## amorphous InGaZnO4, Ga atom (bonded to 4 O; 3.73 Å from the defect) at an O vacancy holding one H (charge +1; as H on metal; the missing O was bonded to 2 In, 1 Ga and 1 Zn; nearest metals Ga at 1.7 Å, In at 2.4 Å, Zn at 2.6 Å, In at 2.8 Å and Zn at 3.2 Å)
r²SCAN results
remark: such values missed their lab check; a learned potential made the glass
⁷¹Ga quadrupolar coupling constant C_Q: 23.5 MHz
asymmetry parameter of the nuclear quadrupole interaction: 0.33

## GaAl7N8 (Cm, No. 8), P(Al), ordered alloy, 4-fold N-coordinated 4b site, mean host bond length 1.89 Å, pure-element chemical potentials
HSE results
remark: not checked against measurements
defect formation energy E^f for a mid-gap Fermi level: 3.14 eV
most stable charge state with the Fermi level at midgap: 2 e
formation energy in the +2 charge state with the Fermi level at the valence band maximum: -2.09 eV
formation energy in the 0 charge state with the Fermi level at the valence band maximum: 5.79 eV
formation energy in the -2 charge state with the Fermi level at the valence band maximum: 15.18 eV

## SiO2 (amorphous, Si:OH = 6:1, model formula Si36O75H6), one CO2 molecule, energetically preferred site in one glass model, centered 3.02 Å from the nearest atom of the unperturbed network, closest approach O–O at 2.83 Å, guest at rest
r2SCAN+rVV10 results
remark: the glass is a bond-switching model
net Bader charge on the molecule: -0.02 e
longest intramolecular bond length: 1.170 Å
Δr_max of the host atoms: 0.98 Å
E_strain (glass): 0.06 eV

## amorphous InGaZnO_x (In/Ga/Zn molar ratio 3/1/1), Ga atom (bonded to 4 O; 3.22 Å from the defect) at an O vacancy holding one H (charge +1; as H on metal; the missing O was bonded to 2 In and 1 Zn; nearest metals In at 1.9 Å, In at 2.2 Å, Zn at 3.0 Å, Ga at 3.2 Å and In at 3.7 Å)
LAK on r2SCAN geometries results
remark: such values missed their lab check; a learned potential made the glass; includes a lasting rearrangement of the glass
⁷¹Ga quadrupolar coupling constant C_Q: -18.6 MHz